First-principles data

[HSE06 on r²SCAN geometries] amorphous In-Ga-Zn oxide (In:Ga:Zn = 5:1:3), In atom (neighbours O at 2.06, 2.12, 2.21, 2.23, 2.28 and 2.57 Å; nearest metal In at 3.18 Å; 4.34 Å from the defect) at an O vacancy (charge +1; the missing O was bonded to 4 In; nearest metals In at 2.0 Å, In at 2.3 Å, In at 2.4 Å, In at 2.6 Å and In at 3.7 Å) (remark: not checked against measurements; a learned potential made the glass; it may ionize in a larger cell; this method's Ga and In couplings were 30 to 70% too small in two measured radicals; the isotropic part lacks core polarization; this form is never the stable one in HSE06): isotropic ¹¹⁵In hyperfine coupling = 121 MHz, principal ¹¹⁵In hyperfine value (smallest in size) = 119 MHz, principal ¹¹⁵In hyperfine value (middle in size) = 119 MHz, principal ¹¹⁵In hyperfine value (largest in size) = 124 MHz
[r²SCAN+rVV10] SiCl4 on clean tetragonal SrTiO3(001) with an outermost TiO2 layer, adsorbed without dissociation, 0.83/nm² (remark: the real surface's reconstruction is left out; at best metastable, as a reacted form is lower in r2SCAN+rVV10): deformation energy of the surface = 1.91 eV, deformation energy of the adsorbate = 3.60 eV, interaction energy of the deformed adsorbate and surface = -7.65 eV, nonlocal dispersion term of the adsorption energy = -0.46 eV, zero-point energy change on adsorption = 0.03 eV, highest harmonic wavenumber of the adsorbate = 909 cm-1
[r²SCAN on HSE06 geometries] zircon-type hafnium orthosilicate, missing Si atom, charge -2, spin 1, about C2 symmetry, nucleus: Si with 4 O at 1.62 to 1.63 Å, 3.73 Å from the atom with the most spin, mean of 2 alike (remark: this charge is never the stable one): net spin on the atom (in its Voronoi cell) = 0.010 electrons
[ωB97X-D3(BJ)] gaseous MoCl5(OMe2)⁻, triplet, anion of: pentachloro(dimethyl ether)molybdenum: shortest Mo-Cl distance (center to ligand) = 2.260 Å, longest Mo-Cl distance (center to ligand) = 2.389 Å, Mo-O distance = 2.274 Å, smallest Cl-Mo-Cl angle = 88 degrees, largest Cl-Mo-Cl angle = 176 degrees, smallest Cl-Mo-O angle = 80 degrees
[one-shot HSE06 on r²SCAN+rVV10 orbitals and geometries] vacuum-separated ZrO2 (112) slab containing 3 cation planes and constructed from the tetragonal structure (space group P42/nmc), Miller indices referred to a 3.6 × 3.6 × 5.2 Å cell, clean surface, symmetry-constrained (remark: this method missed its lab check; keeps its phase only while its symmetry is held; the k-mesh can miss a band edge): ionisation energy (from the bulk band edge, mean of both faces) = 7.21 eV
[HSE06 (partly with r²SCAN force constants) + T-matrix and Boltzmann transport] diamond-cubic germanium, substitutional Se impurity, net charge +1, 1 unpaired e⁻, 1E20 defects/cc, free-carrier scattering omitted (remark: the same calculation in r2SCAN missed its lab check on dopants that give free carriers; leaves out scattering by the defect's spin or reorientation; from a small supercell, whose images affect the defect strongly): mean phonon-defect scattering rate from the force-constant change alone (0.5 THz) = 0.097 ns⁻¹, mean phonon-defect scattering rate from the force-constant change alone (1 THz) = 1.9 ns⁻¹, mean phonon-defect scattering rate from the force-constant change alone (1.5 THz) = 16 ns⁻¹, mean phonon-defect scattering rate from the force-constant change alone (2 THz) = 68 ns⁻¹, mean phonon-defect scattering rate from the force-constant change alone (3 THz) = 28 ns⁻¹, mean phonon-defect scattering rate from the force-constant change alone (4 THz) = 21 ns⁻¹
[HISS] amorphous indium gallium oxide (In:Ga = 1:1 in atomic ratio) with interstitial oxygen, at a site where it rests at charge 0 as a peroxide ion, with O bonded to Ga at 1.92 Å, Ga at 2.08 Å, In at 2.56 Å, and O bonded to Ga at 2.07 Å, In at 2.12 Å (remark: a learned potential made the glass; not checked against measurements, and a related check on crystals missed; a single hole may be bound too weakly; one site in one model): effective correlation energy U = -0.40 eV
[LAK on r²SCAN geometries] Bi-doped Ge (Fd-3m, 8.1×10²⁰ cm⁻³, 1.85 at.% substitutional Bi), periodic arrangement of neutral dopant atoms, undoped bulk r2SCAN cell dimensions, without spin-orbit coupling, E_CBM evaluated at L (remark: the same calculation in HSE06 missed its lab check; the sampled k-points may miss some valleys): Fermi level above the valence band edge = 1.091 eV, rise of the absorption edge = 0.334 eV, optical effective mass of the electrons = 0.194 m_e, unscreened plasma energy = 2.40 eV
[r²SCAN + a wind-force scattering model] Nb (niobium metal) (space group Im-3m, #229), jump of one solute Ir atom into a neighboring Nb vacancy, jump vector (0.5, 0.5, 0.5) in fractional coordinates, jump length 2.86 Å (remark: this method missed its lab check; its sign is often wrong in transition metals): electron-wind coefficient K, the wind's effective charge times the resistivity (negative if pushed along the electron flow) (current along the jump) = 80 μΩ cm
[PBEsol] pseudomorphic silver monolayer on ruthenium (0001) (remark: the added element's arrangement is assumed): work function = 4.74 eV
[r²SCAN ΔSCF] InGaZnO4 (indium gallium zinc oxide) (space group P2/m, #10), interstitial Ga, Ga and Zn ordered in rows, charge +1, on the In site with 6 O at 2.15 to 2.21 Å, atom: In with 4 O at 2.10 to 2.17 Å, 3 Ga at 2.39 to 2.96 Å and 1 Zn at 2.94 Å, part of the defect (remark: such values missed their lab check, which had only other elements; metastable, as the same atoms form a lower defect): core-level In 3d binding-energy shift (relative to the mean over In's sites in the perfect crystal) = -0.19 eV, initial-state part of the In 3d shift (relative to the mean over In's sites in the perfect crystal) = 0.52 eV, final-state (screening) part of the In 3d shift (relative to the mean over In's sites in the perfect crystal) = -0.71 eV
[CCSD(T)//ωB97X-D3(BJ)] gas-phase dissociative ionization e⁻ + MgCl(OiPr) → MgCl⁺ + OiPr + 2 e⁻ (remark: not checked against measurements): thermochemical threshold energy at 0 K = 11.95 eV
[r²SCAN] amorphous indium-zinc oxide (1:3 In:Zn), O atom (bonded to 1 In and 3 Zn; 3.94 Å from the defect) at an O vacancy holding two H (charge +2; as one H on metal and a hydroxyl; the missing O was bonded to 2 In and 2 Zn; nearest metals Zn at 1.8 Å, Zn at 2.3 Å, In at 2.5 Å, In at 2.6 Å and Zn at 2.8 Å) (remark: such values missed their lab check; a learned potential made the glass): quadrupole coupling C_Q of ¹⁷O = -1.95 MHz, field-gradient asymmetry η = 0.64
[r²SCAN+rVV10] bare Mo(110), band of the up-and-down vibration of H bonded to three Mo (mixed with the in-plane vibration of H bonded to three Mo; one mode per cell) at the reacting site before the step Br* + H* → HBr (earlier: HBr dissociates at a bond to H), 1.1 nm² cell (remark: such values missed their lab check in r2SCAN+rVV10): harmonic wavenumber = 1181 cm-1, harmonic wavenumber with D in place of H = 835 cm-1
[r²SCAN+rVV10] rock salt ZnO with Ca on 4.17% of the cation sites, stress-free, one quasi-random Zn46Ca2O48 cell (remark: this method missed its lab check): energy relative to the wurtzite phase = 131.4 meV per formula unit
[HSE06+D3(BJ)//r²SCAN+rVV10] a 6-atom Mg cluster on Si(111), with one H on each top Si atom, lowest form found, unreacted with the surface (remark: the same calculation in r2SCAN+rVV10 missed its lab check; a larger cell may hold a lower, longer shape): binding energy per atom against isolated adatoms (positive if bound) = 0.32 eV, binding energy per atom against free atoms (positive if bound) = 0.62 eV